Computed values

Compound  Symmetry  System  Theory  Remark  Result
Mn1 O2  -  (001)-oriented film, approximately 10 Å thick  BEEF-vdW  not the ground state  net magnetization 1.00 Bohr magnetons per atom
ordered MoSe1.6Te0.4  No. 8  2D slab, 2-layer stack  r2SCAN+D3(BJ)  -  energy of cleavage 0.45 J m⁻²